Simulation summary

According to r²SCAN+rVV10, the In_Ge defect (site 1 of 4) in trigonal Ni6PtGe4 [No. 156] (1 in 12) has a density of states within about 0.4 eV of the Fermi energy of 0.525 states/eV per atom.
According to HSE06 hybrid DFT, the Au_Zn defect (site 2 of 3) in orthorhombic Sr2Zn4In3Ge [No. 21] (1 in 12) has a density of states within about 0.4 eV of the Fermi energy of 0.325 states/eV per atom.
At the DFT (PBEsol) level, the Cu_Ni defect (next to 8 Ni and 4 V) in tetragonal V4Ni5 [No. 139] (1 in 15) shows a density of states within about 0.4 eV of the Fermi energy of 1.147 states/eV per atom.
At the TASK level, Y6Ru5Ag [Immm] shows a density of states within about 0.4 eV of the Fermi energy of 0.524 states/eV per atom.